First-principles data

compound  case  method  remark  initial-state Si 2p binding-energy shift caused by the defect (one atom 3.1 Å from the defect's centre, the higher in value of 2 sorts there) [eV]  initial-state O 1s binding-energy shift caused by the defect (one atom 3.3 Å from the defect's centre) [eV]  initial-state Si 2p binding-energy shift caused by the defect (one atom 3.4 Å from the defect's centre, the lower in value of 2 sorts there) [eV]  initial-state Si 2p binding-energy shift caused by the defect (one atom 3.4 Å from the defect's centre, the higher in value of 2 sorts there) [eV]  initial-state O 1s binding-energy shift caused by the defect (one atom 3.4 Å from the defect's centre, the lower in value of 2 sorts there) [eV]  initial-state O 1s binding-energy shift caused by the defect (one atom 3.4 Å from the defect's centre, the higher in value of 2 sorts there) [eV]
SiO₂/Si(110) interface  interstitial H (charge -1; 0.1 Å into the Si from the interface; nearest its centre are H at 0.0 Å, Si at 1.5 Å and O at 2.3 Å) in a stack  PBEsol on HSE06 geometries  atoms' shifts narrowly missed their lab check; one small model of the interface  -0.26  -0.24  -0.62  -0.23  -0.34  -0.25